crystal & symmetry & case & functional & remark & result \\
\hline
Pd₅NiGeSi₂ & No. 38 & (010) slab, 5.6 Å film & DFT-HSE06 & doubtful: it includes the strain energy of another functional's geometry & E_surf 1.46 J/m² \\
Hf-Sn compound Hf₂Sn & No. 139 & - & r2SCAN+rVV10 & doubtful: it includes the strain energy of another functional's geometry & formation enthalpy -0.36 eV/atom \\
Rb4Mg4Bi3As & I4mm & - & DFT-r2SCAN & doubtful & hole effective mass (harmonic mean over directions) 0.481 m₀ \\
Sc-Ir-Co-Ni compound Sc₄IrCoNi₂ & No. 166 & (112̄0) slab, 4.4 Å film & DFT-HSE06 & - & work function φ 3.37 eV \\
cobalt boride CoB & No. 141 & Fe replacing Co (Fe_{Co}), 1 in 16 & DFT-r2SCAN & doubtful & M_tot per cell 6.189 μ_B \\
magnesium rhodium silicide MgRh₂Si & No. 225 & (110) slab, 8.4 Å film & DFT (LDA) & - & work function φ 4.63 eV \\
MoWVSe6 & Cm & - & r2SCAN+D3(BJ) & - & mean atomic volume 20.4 A^3/atom \\
Zr4Fe3RuCo16 & P-43m & - & DFT-r2SCAN & - & formation enthalpy -0.18 eV/atom \\